Computed values

Crystal	Space group	Case	Functional	Remark	Surface energy [J/m²]
MgSn(BO3)2	R-3, rhombohedral	(01-12) surface	r²SCAN	-	1.11
Y2O2Te	C2/c, monoclinic	(201) surface	r²SCAN	-	0.86
Ga3AlN4	Pmn21, orthorhombic	(210) surface	r²SCAN	-	2.00
SmPd2Ge	Pnma, orthorhombic	(100) surface	r²SCAN	-	1.35
V2SiO5	I41/amd, tetragonal	(102) surface	r²SCAN	may be polar	1.65
A15 Nb3Al	-	(321) surface	r²SCAN	-	2.27
LaGeSbO6	P312, trigonal	(11-22) surface	r²SCAN	-	1.16
cubic BaSnO3	Pm-3m	(100) surface	r²SCAN	-	1.21
Y2Ni4ZnSi3	P-4m2	(103) surface, no spin	r²SCAN	-	1.68
BaInGeF	P3m1, trigonal	(01-12) surface	r²SCAN	may be polar	0.56
GaAlO3	R32	(10-14) surface	r²SCAN	-	1.68
Ag3Se4Cl	R3m, rhombohedral	(0001) surface	r²SCAN	may be polar	0.18
double perovskite Sr2InNbO6	P21/c, monoclinic	(100) surface	r²SCAN	-	1.27
ScTiO	P4/nmm, tetragonal	(001) surface	GGA-PBEsol	-	1.12
Ho5CuS4	C2/m	(31-1) surface	r²SCAN	-	1.06
Mn2Fe5Al	R-3m, rhombohedral	(12-38) surface	r²SCAN	-	2.10